First-principles data

Compound  Space group  System  Method  Density of states within about 0.4 eV of the Fermi level [states/eV per atom]
Mg2Ni3Si  R-3m  neutral Ni-on-Si antisite, 24-atom cell  HSE06  0.371
Sc4PdAu2Ga  R-3m, rhombohedral  -  r2SCAN+SOC  0.633